clean (2 × 1) Si(001) surface, band of the Si-Si stretch of SiH2 bonded to two Si (mixed with the motion of the slab's own bonds; the lower in wavenumber of 2 such; one mode per cell) at the reacting site after the step SiH2(g) → SiH2* (at the two atoms of one dimer (bare Si and bare Si)), 2.4 nm² cell
functional: r²SCAN+rVV10
remark: the product may have lower forms; less sure, as it couples to atoms that were held
harmonic wavenumber: 430 cm-1

a-SiO₂ with 4.1 surface OH sites per nm², band of the rock of CH2 bonded to C and N (mixed with the rock of CH3 bonded to C; rock of CH3 bonded to N; the higher in wavenumber of 2 such; one mode per cell) at the reacting site after the step O-H* + Hf(NEtMe)4 → O-Hf(NEtMe)3* + HNEtMe, 1.5 nm² cell
functional: r²SCAN+rVV10
remark: such values missed their lab check in r2SCAN+rVV10; one small patch, and a learned potential made the glass; the product may have lower forms
harmonic wavenumber: 1159 cm-1